Computed values

According to r2SCAN+rVV10, Os<sub>2</sub>OF<sub>8</sub> [C2/m] has a calculated minimum direct band gap of 1.67 eV and a calculated E<sub>g</sub> (with SOC) of 1.41 eV.
According to r2SCAN+rVV10, La<sub>4</sub>ScSb<sub>5</sub> [I4/mmm] has a (ρλ)_max (worst transport axis) of 157 ×10⁻¹⁶ Ω m².
According to hybrid DFT (HSE06), PdSnSe3 [C2/m] has a calculated bandgap of 1.43 eV.
According to r2SCAN + SOC, C<sub>9</sub>H<sub>6</sub>AuClN<sub>3</sub>PS<sub>3</sub> [P-1] has a SOC-corrected r2SCAN band gap of 3.13 eV.
At the DFT (r2SCAN) level, Mg<sub>5</sub>Au<sub>4</sub>Ge [P4/mmm] shows a shortest Mg–Au bond length of 2.83 Å and a shortest Mg–Ge bond length of 2.92 Å.
At the r2SCAN+rVV10 level, La2CeP3 [P-3m1] shows a μ_0M_s of 0.058 T and a spin polarization at E<sub>F</sub> of 81 %.
At the DFT (r2SCAN) level, Cr<sub>3</sub>FeCo<sub>4</sub> [I4/mmm] shows a volume per atom of 11.7 Å³ per atom.
At the r2SCAN+rVV10 level, Tl<sub>4</sub>Tb<sub>3</sub>YS<sub>8</sub> [R-3m] shows a volume per atom of 25.9 Å³ per atom.